DFT results

| compound | method | remark | Ed on the upper terrace (hop mechanism) [eV] | hopping activation energy along the base of the step [eV] | activation energy for hopping down over the step edge, starting at the upper edge [eV] | additional step-edge barrier for hopping down, taken as descent saddle energy minus terrace saddle energy [eV] | activation energy for step descent via the exchange mechanism, starting at the upper edge [eV] | Ehrlich–Schwoebel barrier for exchange (step-descent saddle energy minus terrace saddle energy) [eV] |
|---|---|---|---|---|---|---|---|---|
| single Ru adatom at the triangular-microfacet B-type step edge of Ru(0001), Si-substituted at every third edge site | DFT (PBEsol) | the same calculation in r2SCAN+rVV10 missed its lab check on barriers; functionals disagree on its spin; the added element's arrangement is assumed | 0.872 | 0.735 | 0.821 | 0.090 | 0.221 | -0.509 |
| one adsorbed ruthenium atom at a step with a triangular microfacet (B type) on the (111) surface of copper | r2SCAN+rVV10 | this method missed its lab check on barriers; the adatom is metastable, as it's lower once it enters or rearranges the surface | 0.011 | 0.481 | 0.805 | 0.775 | 0.030 | 0.000 |
| one adsorbed Rh atom at an A-type step (square microfacet) of Rh(111) with an alternating Rh–In step edge | DFT (PBEsol) | the same calculation in r2SCAN+rVV10 missed its lab check on barriers; the added element's arrangement is assumed | 0.161 | 0.758 | 1.078 | 0.903 | 0.187 | 0.012 |
| one adsorbed Ir atom at an A-type step (square microfacet) of Ir(111) with an alternating Ir–In step edge | DFT (PBEsol) | the same calculation in r2SCAN+rVV10 missed its lab check on barriers; the adatom is metastable, as it's lower once it enters or rearranges the surface; the added element's arrangement is assumed | 0.470 | 1.269 | 1.159 | 0.544 | 0.159 | -0.455 |